Calculated properties

Q: What does PET-OMAD-S (machine-learned potential) give for the cubic silver oxide(111) surface (Pn-3m, no. 224) (8.1 Å thick)?
A: The specific surface energy is 0.56 J/m2.

Q: What does revPBE give for the NRe2(10-10) surface (P63/mmc, no. 194) (9.9 Å thick) (remark: doubtful: it includes the strain energy of another functional's geometry)?
A: The specific surface energy is 2.80 J/m2.